Computed values

compound; space group; system; functional; remark; drop in κ_lat at room temperature [%]; defect contribution to the thermal resistivity at room temperature [m K/kW]
zinc-blende ZnSe; F-43m; As on Zn's site, charge +1, no free-carrier scattering, 1e20 defects/cm³; PBEsol (partly with r2SCAN force constants) + T-matrix and Boltzmann transport; "the same calculation in r2SCAN missed its lab check on dopants that give free carriers; the defect's scattering is probably a little low; from a small supercell, whose images affect the defect strongly"; 39; 35
GaN; -; point defect Fe_i, charge state +2, 4 unpaired electrons, free-carrier scattering neglected, defect concentration 1 × 10²⁰ cm⁻³, directionally averaged; r2SCAN + T-matrix and Boltzmann transport; "this method missed its lab check on dopants that give free carriers; the defect's scattering is probably a little low; leaves out scattering by the defect's spin or reorientation"; 62; 6.9
zincblende Ge0.5Si0.5; -; point defect N_i, ordered model, q = +1, n_def = 1×10²⁰ cm⁻³, without phonon-carrier scattering; r2SCAN + T-matrix and Boltzmann transport; "this method missed its lab check on dopants that give free carriers; rough, as its electronic state depends on the k-points; the real, disordered material conducts heat much less well"; 68; 17
bixbyite In2O3; Ia-3; Be on In's site, C2-symmetric In site, charge +3, Be relaxed off the site, no free-carrier scattering, 1e20 defects/cm³; r2SCAN + T-matrix and Boltzmann transport; "this method missed its lab check on dopants that give free carriers; the defect's scattering is probably a little low"; 25; 24
4H-SiC; -; point defect Pd_Si, 4H polytype, Si(h) site, q = +2, no phonon-carrier scattering, defect concentration 1×10²⁰ cm⁻³, directionally averaged; PBEsol (partly with r2SCAN force constants) + T-matrix and Boltzmann transport; "the same calculation in r2SCAN missed its lab check on dopants that give free carriers; the defect's scattering is probably a little low; from a small supercell, whose images affect the defect strongly"; 64; 4.2
m-HfO2; -; point defect F_i, q = -1, defect density 1×10²⁰ cm⁻³, without phonon-carrier scattering, orientational average; PBEsol (partly with r2SCAN force constants) + T-matrix and Boltzmann transport; "the same calculation in r2SCAN missed its lab check on dopants that give free carriers; the defect's scattering is probably a little low; the host's anharmonic force constants fit less well than usual"; 19; 18
ZnInGaO4; R3m, no. 160; point defect Pb_Zn, ordered host, defect charge +2, defect density 1E20/cm³, carrier scattering of phonons omitted, direction-averaged; PBEsol (partly with r2SCAN force constants) + T-matrix and Boltzmann transport; "the same calculation in r2SCAN missed its lab check on dopants that give free carriers; the defect's scattering is probably a little low; the real, disordered material conducts heat much less well; probably a little high, from the phonon mesh"; 31; 19
AlN; -; point defect Cr_Al, charge state -1, 4 unpaired electrons, free-carrier scattering neglected, defect concentration 1 × 10²⁰ cm⁻³, directionally averaged; r2SCAN + T-matrix and Boltzmann transport; "this method missed its lab check on dopants that give free carriers; the defect's scattering is probably a little low; leaves out scattering by the defect's spin or reorientation"; 61; 4.5